{"compound": "BaMg2Al2N4", "space_group": "Cm", "method": "r²SCAN", "electron DOS effective mass [m0]": 1.1, "CB effective density of states at room temperature [per cm³]": 2.8e+19, "energy difference between the first and second conduction bands [eV]": 0.30, "hole mass [m0]": 1.5, "effective hole mass for density of states calculations [m0]": 2.4, "N_v at room temperature [per cm³]": 9e+19}
{"compound": "CaGa₂As₂", "space_group": "R3̄m, #166", "method": "r²SCAN", "electron DOS effective mass [m0]": 0.51, "CB effective density of states at room temperature [per cm³]": 9.1e+18, "energy difference between the first and second conduction bands [eV]": 0.46, "hole mass [m0]": 0.11, "effective hole mass for density of states calculations [m0]": 0.16, "N_v at room temperature [per cm³]": 1.6e+18}
{"compound": "RbLiThCl₆", "space_group": "P3̄1c, #163", "method": "r2SCAN+rVV10", "electron DOS effective mass [m0]": 39, "CB effective density of states at room temperature [per cm³]": 6.1e+21, "energy difference between the first and second conduction bands [eV]": 0.00, "hole mass [m0]": 25, "effective hole mass for density of states calculations [m0]": 21, "N_v at room temperature [per cm³]": 2.4e+21}
{"compound": "C₆H₁₈O₈P₂Zn", "space_group": "C2/c, #15", "method": "r2SCAN+rVV10", "electron DOS effective mass [m0]": 1.7, "CB effective density of states at room temperature [per cm³]": 5.7e+19, "energy difference between the first and second conduction bands [eV]": 0.92, "hole mass [m0]": 1.5, "effective hole mass for density of states calculations [m0]": 11, "N_v at room temperature [per cm³]": 9.7e+20}
{"compound": "Cs₂NaWCl₆", "space_group": "Fm3̄m, #225", "method": "r2SCAN+U+rVV10", "electron DOS effective mass [m0]": 0.87, "CB effective density of states at room temperature [per cm³]": 2.1e+19, "separation between the lowest conduction band and the next one of the same spin [eV]": 0.24, "hole mass [m0]": 2.4, "effective hole mass for density of states calculations [m0]": 3.3, "N_v at room temperature [per cm³]": 1.5e+20}
{"compound": "Ca5UN4", "space_group": "C2/m", "method": "r²SCAN", "electron DOS effective mass [m0]": 5.8, "CB effective density of states at room temperature [per cm³]": 3.5e+20, "separation between the lowest conduction band and the next one of the same spin [eV]": 0.00, "hole mass [m0]": 5.5, "effective hole mass for density of states calculations [m0]": 6.1, "N_v at room temperature [per cm³]": 3.8e+20}
{"compound": "Sr2GaTaO6", "space_group": "C2/m", "method": "r²SCAN", "electron DOS effective mass [m0]": 2.4, "CB effective density of states at room temperature [per cm³]": 9.2e+19, "energy difference between the first and second conduction bands [eV]": 0.00, "hole mass [m0]": 1.9, "effective hole mass for density of states calculations [m0]": 5.2, "N_v at room temperature [per cm³]": 2.9e+20}
{"compound": "Fr₂AgInF₆", "space_group": "Fm3̄m, #225", "method": "r²SCAN", "electron DOS effective mass [m0]": 0.41, "CB effective density of states at room temperature [per cm³]": 6.5e+18, "energy difference between the first and second conduction bands [eV]": 3.81, "hole mass [m0]": 2.7, "effective hole mass for density of states calculations [m0]": 12, "N_v at room temperature [per cm³]": 1e+21}
{"compound": "SrNb2V2O11", "space_group": "Cm", "method": "r²SCAN", "electron DOS effective mass [m0]": 1.5, "CB effective density of states at room temperature [per cm³]": 4.6e+19, "energy difference between the first and second conduction bands [eV]": 0.03, "hole mass [m0]": 3.2, "effective hole mass for density of states calculations [m0]": 4.2, "N_v at room temperature [per cm³]": 2.1e+20}
{"compound": "CsK₂HgCl₅", "space_group": "Immm, #71", "method": "r2SCAN+rVV10", "electron DOS effective mass [m0]": 0.76, "CB effective density of states at room temperature [per cm³]": 1.7e+19, "energy difference between the first and second conduction bands [eV]": 2.77, "hole mass [m0]": 1.2, "effective hole mass for density of states calculations [m0]": 3.4, "N_v at room temperature [per cm³]": 1.6e+20}
{"compound": "Ho2OSeF2", "space_group": "P63/m", "method": "r²SCAN", "electron DOS effective mass [m0]": 5.0, "CB effective density of states at room temperature [per cm³]": 2.8e+20, "energy difference between the first and second conduction bands [eV]": 0.00, "hole mass [m0]": 1.1, "effective hole mass for density of states calculations [m0]": 4.9, "N_v at room temperature [per cm³]": 2.8e+20}
{"compound": "K₄CdNp₃O₁₂", "space_group": "Im3̄m, #229", "method": "r²SCAN", "electron DOS effective mass [m0]": 5.2, "CB effective density of states at room temperature [per cm³]": 3e+20, "separation between the lowest conduction band and the next one of the same spin [eV]": 0.00, "effective hole mass for density of states calculations [m0]": 50, "N_v at room temperature [per cm³]": 8.9e+21, "energy offset ΔE to the next same-spin valence band [eV]": 0.00}
{"compound": "BaAg2SnSeS3", "space_group": "P1", "method": "r2SCAN+rVV10", "electron DOS effective mass [m0]": 0.31, "CB effective density of states at room temperature [per cm³]": 4.3e+18, "energy difference between the first and second conduction bands [eV]": 1.47, "hole mass [m0]": 0.45, "effective hole mass for density of states calculations [m0]": 0.47, "N_v at room temperature [per cm³]": 8e+18}
{"compound": "PbFCl-type CaBrF", "method": "r2SCAN+rVV10", "electron DOS effective mass [m0]": 0.83, "CB effective density of states at room temperature [per cm³]": 1.9e+19, "energy difference between the first and second conduction bands [eV]": 0.20, "hole mass [m0]": 3.7, "effective hole mass for density of states calculations [m0]": 7.9, "N_v at room temperature [per cm³]": 5.6e+20}
{"compound": "NaMg2InSe4", "space_group": "I-42m", "method": "r2SCAN+rVV10", "electron DOS effective mass [m0]": 0.24, "CB effective density of states at room temperature [per cm³]": 2.9e+18, "energy difference between the first and second conduction bands [eV]": 1.25, "hole mass [m0]": 1.8, "effective hole mass for density of states calculations [m0]": 5.2, "N_v at room temperature [per cm³]": 3e+20}
{"compound": "PuIBrF", "space_group": "R3m, #160", "method": "r2SCAN+rVV10", "electron DOS effective mass [m0]": 13, "CB effective density of states at room temperature [per cm³]": 1.1e+21, "separation between the lowest conduction band and the next one of the same spin [eV]": 0.01, "exchange splitting between the conduction band minima of the two spin channels [eV]": 1.53, "hole mass [m0]": 10, "effective hole mass for density of states calculations [m0]": 5.6}